First-principles data

According to optB88-vdW, Sr2CdBi2 (Cmc21) has a formation energy per atom of -0.75 eV/atom. According to GGA-PBEsol, Sn3S2I2 (C2/m) has a formation energy per atom of -0.56 eV/atom. According to optB88-vdW, SrMg2InGe (I4mm) (remark: doubtful: it includes the strain energy of another functional's geometry) has a formation energy per atom of -0.40 eV/atom. At the PET-OMat-S (machine-learned potential) level, B4PAsSb2 (Pmm2) shows a formation energy per atom of 0.19 eV/atom. According to optB86b-vdW, D019 MoIr3 has a formation energy per atom of -0.35 eV/atom. At the GGA-PBEsol level, TiRuIr6 (P4/mmm) shows a formation energy per atom of -0.34 eV/atom. At the vdW-DF3-opt2 level, HgAlSBr (P3m1) shows a formation energy per atom of -0.93 eV/atom. At the GGA-PBEsol level, In3Ga4P6As (R3m) shows a formation energy per atom of -0.28 eV/atom. At the r²SCAN level, Cs2NiBr5 (I4mm) shows a formation energy per atom of -1.40 eV/atom. At the HSE level, Sc6As2PSe3 (C2/m) shows a formation energy per atom of -1.75 eV/atom. According to SevenNet-l3i5 (machine-learned potential), MnIr3 (P2/m) has a formation energy per atom of -0.12 eV/atom. According to vdW-DF-C09, Hf2SnS3Se3 (P3m1) (remark: doubtful: it includes the strain energy of another functional's geometry) has a formation energy per atom of -1.23 eV/atom.